Computed values

## Hf2Si0.25Ni0.75 [I4/mcm, #140], configurationally random alloy
r2SCAN meta-GGA results
mean nearest neighbour distances (Hf–Si): 2.76 Å
mean nearest neighbour distances (Hf–Ni): 2.74 Å
mean nearest neighbour distances (Si–Si): 2.72 Å
mean nearest neighbour distances (Si–Ni): 2.63 Å
mean nearest neighbour distances (Ni–Ni): 2.58 Å

## Mo0.65Zr0.35S2 [R3m, #160], configurationally random alloy
r2SCAN+rVV10 results
mean nearest neighbour distances (Mo–S): 2.42 Å
mean nearest neighbour distances (Zr–S): 2.55 Å

## PbTe0.743S0.257 [Fm-3m, #225], configurationally random alloy
r2SCAN+rVV10 results
mean nearest neighbour distances (Pb–Te): 3.23 Å
mean nearest neighbour distances (Pb–S): 3.07 Å

## In0.875V0.125N [P6_3mc, #186], configurationally random alloy
r2SCAN meta-GGA results
mean nearest neighbour distances (In–N): 2.17 Å
mean nearest neighbour distances (V–N): 1.99 Å

## AgIn0.5Al0.5O2 [R-3m, #166], configurationally random alloy
r2SCAN meta-GGA results
mean nearest neighbour distances (In–O): 2.16 Å
mean nearest neighbour distances (Al–O): 1.95 Å

## RhAl0.5Zn0.5 [Pm-3m, #221], configurationally random alloy
r2SCAN meta-GGA results
mean nearest neighbour distances (Rh–Al): 2.57 Å
mean nearest neighbour distances (Rh–Zn): 2.59 Å

## Co2MnGe0.5Sn0.5 [Fm-3m, #225], configurationally random alloy
r2SCAN meta-GGA results
mean nearest neighbour distances (Co–Ge): 2.48 Å
mean nearest neighbour distances (Co–Sn): 2.56 Å

## Cu2Hg0.5Co0.5SnS4 [I-42m, #121], configurationally random alloy
r2SCAN meta-GGA results
mean nearest neighbour distances (Hg–S): 2.55 Å
mean nearest neighbour distances (Co–S): 2.30 Å